WSb2O6 (space group P-1), interstitial O by r²SCAN with HSE06 band edges (remark: further charges may be stable) => free-to-bound emission linewidth at 300 K (electron capture in charge state +2) 0.59 eV
Tm6UO12 (space group R-3), point defect C_O, 18f (0.03, 0.2, 0.89) by r²SCAN with HSE06 band edges (remark: further charges may be stable) => photoluminescence linewidth at 300 K for recombination of a valence-band hole with the defect in charge state +3 0.68 eV
Bi10Mo3O24 (space group C2), point defect C_O, multiplicity 4, Wyckoff letter c, fractional position 0.18, 0.14, 0.84 by r²SCAN with HSE06 band edges (remark: further charges may be stable) => free-to-bound emission linewidth at 300 K (electron capture in charge state -1) 0.54 eV
TiGeO4 (space group Cmmm), point defect Cl_O, 4h site at (0.2, 0, 0.5) by r²SCAN with HSE06 band edges (remark: further charges may be stable) => photoluminescence linewidth at 300 K for recombination of a valence-band hole with the defect in charge state 0 0.57 eV
BaGe4O9 (space group P321), point defect Ge_i by r²SCAN with HSE06 band edges => photoluminescence linewidth at 300 K for recombination of a valence-band hole with the defect in charge state +3 0.83 eV
Sr2YTaO6 (space group P21/c), point defect V_Y by r²SCAN with HSE06 band edges => free-to-bound emission linewidth at 300 K (electron capture in charge state -2) 0.74 eV
Zr3O3N2 (space group Cm), point defect Nb_Zr, Wyckoff site 2a, x = 0.67, y = 0, z = 0.19 by r²SCAN with HSE06 band edges => photoluminescence linewidth at 300 K for recombination of a valence-band hole with the defect in charge state 0 0.57 eV
Y2Hf2O5Se2 (space group I4/mmm), Nb on Hf's site by r²SCAN with HSE06 band edges (remark: further charges may be stable) => photoluminescence linewidth at 300 K for recombination of a valence-band hole with the defect in charge state 0 0.65 eV
Ba2TiSnO6 (space group Fm-3m), Fe on Sn's site by r²SCAN with HSE06 band edges (remark: further charges may be stable) => free-to-bound emission linewidth at 300 K (electron capture in charge state 0) 0.74 eV
BaAl(BO3)F2 (space group P-62c), vanadium at the Al position by r²SCAN with HSE06 band edges => free-to-bound emission linewidth at 300 K (electron capture in charge state +1) 0.85 eV
K3NaTh2O6 (space group C2/c), V on Th's site, site 4e at 0 0.25 0.25 by r²SCAN with HSE06 band edges => photoluminescence linewidth at 300 K for recombination of a valence-band hole with the defect in charge state 0 0.64 eV
ZnSb2O4 (space group P42/mbc), point defect Te_Sb by r²SCAN with HSE06 band edges (remark: further charges may be stable) => photoluminescence linewidth at 300 K for recombination of a valence-band hole with the defect in charge state -1 0.57 eV